First-principles data

rVV10 gives Pb2TiSnO6 in P4mm (-2% [110] uniaxial strain) an energy relative to the unstrained structure of 2.744 meV/atom and a stress along the uniaxial loading direction (positive for tension) of -3.052 GPa. DFT-PBEsol gives BaCaF4 in R-3m (+0.75% (11-20) biaxial strain) an energy relative to the unstrained structure of 0.481 meV/atom and a direction-averaged in-plane stress σip (positive for tension) of 0.625 GPa. DFT-PBE gives Ba2PbSnO6 in P4/mmm (+3% (001) biaxial strain, out-of-plane dimension fixed) an energy relative to the unstrained structure of 20.98 meV/atom and a direction-averaged in-plane stress σip (positive for tension) of 6.819 GPa. RPBE predicts that FeIr3Sn4 in R3 (+2.4% (0001) biaxial strain) (remark: not the ground state; doubtful: it includes the strain energy of another functional's geometry) has an energy relative to the unstrained structure of -8.817 meV/atom.